Simulation summary

r2SCAN+rVV10//rev-vdW-DF2 predicts that atomic N adsorbed on Mo(110) precovered with 1.7 ethylbenzene per nm² (1.75 nm² cell, PhEt: ethylbenzene) (remark: the same calculation in rev-vdW-DF2 missed its lab check on clean surfaces; the search may have missed a lower arrangement of the layer; the clean surface's cell may differ in width) has a change in adsorption energy relative to the clean surface (positive = weaker binding) of -0.10 eV. optB88-vdW//rev-vdW-DF2 gives CHOH(ads) on Ir(111) precovered with cyclopentadienyl (Cp) groups at 1.9 per nm² (A = 1.61 nm²) (remark: the same calculation in rev-vdW-DF2 missed its lab check on clean surfaces; the layer has a lower arrangement that the search missed; the clean surface's cell may differ in width) a change in adsorption energy relative to the clean surface (positive = weaker binding) of 0.14 eV. rev-vdW-DF2 predicts that SiH3N(CH3)2 adsorbed on silicon-terminated RhSi(011) with the MnP structure (lattice axes b < a < c) and a precoverage of 7.6 Cl per nm² (A = 1.58 nm²) (remark: this method missed its lab check on clean surfaces; the layer rearranges into a higher form than its reference, and a lower one may exist; an adsorbed state may be short-lived; it may split as it lands) has a change in adsorption energy relative to the clean surface (positive = weaker binding) of 0.78 eV. RPBE//rev-vdW-DF2 gives Ni(iPr-amd)2 adsorbed on Ni/Si-terminated NiSi(111) precovered with 2.6 H per nm² (1.54 nm² cell, iPr-amd: N,N'-diisopropylacetamidinate) (remark: the same calculation in rev-vdW-DF2 missed its lab check on clean surfaces; the layer rearranges into a higher form than its reference, and a lower one may exist; it binds differently on the clean surface) a change in adsorption energy relative to the clean surface (positive = weaker binding) of 0.09 eV. optB88-vdW//rev-vdW-DF2 gives CH3CH2OH adsorbed on a Ru(0001) slab already carrying 3.1 Me-amd per nm² (1.59 nm² cell, Me-amd: N,N'-dimethylacetamidinate) (remark: the same calculation in rev-vdW-DF2 missed its lab check on clean surfaces; the clean surface's cell may differ in width; it binds differently on the clean surface) a change in adsorption energy relative to the clean surface (positive = weaker binding) of 0.34 eV. r2SCAN+rVV10//rev-vdW-DF2 gives RhCp(CO)2 adsorbed on Rh(211) precovered with 1.7 (Cp) per nm² (1.78 nm² cell) (remark: the same calculation in rev-vdW-DF2 missed its lab check on clean surfaces; the layer rearranges into a higher form than its reference, and a lower one may exist; an adsorbate's ring lies on the surface, and has nearly left its metal; a bond is so stretched that an adsorbate may be little more than its pieces; it may split as it lands; the search may have missed a lower arrangement of the layer; the slab's lower magnetic state isn't used) a change in adsorption energy relative to the clean surface (positive = weaker binding) of 0.59 eV. optB88-vdW//rev-vdW-DF2 gives Co(CH2CHCH2)(CO)3/CoSi2(111) (Si termination, CH3 precoverage 5.4 nm⁻²) (A = 1.49 nm²) (remark: the same calculation in rev-vdW-DF2 missed its lab check on clean surfaces; the surface itself rearranges; it binds differently on the clean surface) a change in adsorption energy relative to the clean surface (positive = weaker binding) of -1.15 eV. RPBE//rev-vdW-DF2 predicts that CH3 adsorbed on Al-terminated θ-CuAl2(001) precovered with 2.2 hfac per nm² (1.83 nm² cell, hfac: hexafluoroacetylacetonate) (remark: the same calculation in rev-vdW-DF2 missed its lab check on clean surfaces; the surface itself rearranges; the layer rearranges into a lower form than its reference; the search may have missed a lower arrangement of the layer; the clean surface's cell may differ in width) has a change in adsorption energy relative to the clean surface (positive = weaker binding) of 0.24 eV. optB88-vdW//rev-vdW-DF2 gives Al(CH3)2 adsorbed on Al-terminated RuAl(100) precovered with 1.9 chd per nm² (1.61 nm² cell, chd: 1,3-cyclohexadiene) (remark: the same calculation in rev-vdW-DF2 missed its lab check on clean surfaces; the program warned about an electronic state; the clean surface's cell may differ in width) a change in adsorption energy relative to the clean surface (positive = weaker binding) of -0.26 eV. RPBE//rev-vdW-DF2 gives MoO2Cl2 on the Si-terminated (112) surface of tetragonal MoSi2 bearing 4.0 N(CH3)2 species per nm² (A = 1.24 nm²) (remark: the same calculation in rev-vdW-DF2 missed its lab check on clean surfaces; the surface itself rearranges; it may split as it lands; an adsorbed state may be short-lived) a change in adsorption energy relative to the clean surface (positive = weaker binding) of 1.29 eV. RPBE//rev-vdW-DF2 predicts that AlCl3/Al3Ta(110) (Al termination, CH3O precoverage 8.6 nm⁻²) (A = 1.4 nm²) (remark: the same calculation in rev-vdW-DF2 missed its lab check on clean surfaces; the surface itself rearranges; the layer rearranges into a lower form than its reference; it may split as it lands; it binds differently on the clean surface) has a change in adsorption energy relative to the clean surface (positive = weaker binding) of 1.60 eV. RPBE//rev-vdW-DF2 gives SiH4 on the Si-terminated (110) surface of Mo3Si precovered with 17.7 F/nm² (A = 1.35 nm²) (remark: the same calculation in rev-vdW-DF2 missed its lab check on clean surfaces; the surface itself rearranges; it may split as it lands; it binds differently on the clean surface) a change in adsorption energy relative to the clean surface (positive = weaker binding) of 0.91 eV. r2SCAN+rVV10//rev-vdW-DF2 gives Si2Cl6 adsorbed on the PF3-precovered (3.4 nm⁻²), Co/Si-terminated CoSi(100) surface (A = 1.17 nm²) (remark: the same calculation in rev-vdW-DF2 missed its lab check on clean surfaces; an adsorbed state may be short-lived; the slab's lower magnetic state isn't used) a change in adsorption energy relative to the clean surface (positive = weaker binding) of 0.64 eV. optB88-vdW//rev-vdW-DF2 predicts that Ti(N(CH3)2)2Cl2 adsorbed on Al-terminated γ-TiAl(110) precovered with 7.3 CH3 per nm² (A = 1.37 nm²) (remark: the same calculation in rev-vdW-DF2 missed its lab check on clean surfaces; the surface itself rearranges; the layer rearranges into a lower form than its reference; an adsorbed state may be short-lived; it binds differently on the clean surface) has a change in adsorption energy relative to the clean surface (positive = weaker binding) of 1.75 eV. RPBE//rev-vdW-DF2 predicts that SiH3N(CH3)2 on the Si-terminated (10-12) surface of NbSi2 precovered with 6.5 Br/nm² (A = 1.53 nm²) (remark: the same calculation in rev-vdW-DF2 missed its lab check on clean surfaces; the surface itself rearranges; an adsorbed state may be short-lived; it may split as it lands; it binds differently on the clean surface) has a change in adsorption energy relative to the clean surface (positive = weaker binding) of 0.72 eV. optB88-vdW//rev-vdW-DF2 gives AlH(CH3) adsorbed on Al/Sc-terminated Al3Sc(111) precovered with 2.5 (MeCp) per nm² (A = 2.03 nm²) (remark: the same calculation in rev-vdW-DF2 missed its lab check on clean surfaces; the surface itself rearranges; an adsorbed state may be short-lived; may include a further rebuilding of the surface; the clean surface's cell may differ in width) a change in adsorption energy relative to the clean surface (positive = weaker binding) of 0.15 eV. rev-vdW-DF2 gives SiH2I2 on the Si-terminated IrSi(011) surface (axes b < a < c) with a precoverage of 8.3 I per nm² (A = 1.57 nm²) (remark: this method missed its lab check on clean surfaces; an adsorbed state may be short-lived; it may split as it lands; it binds differently on the clean surface) a change in adsorption energy relative to the clean surface (positive = weaker binding) of 0.20 eV. rev-vdW-DF2 gives AlI2 on Al/Co-terminated CoAl(110) with 6.6 preadsorbed Cl atoms/nm² (A = 0.91 nm²) (remark: this method missed its lab check on clean surfaces; an adsorbed state may be short-lived; a bond is so stretched that an adsorbate may be little more than its pieces) a change in adsorption energy relative to the clean surface (positive = weaker binding) of 1.19 eV.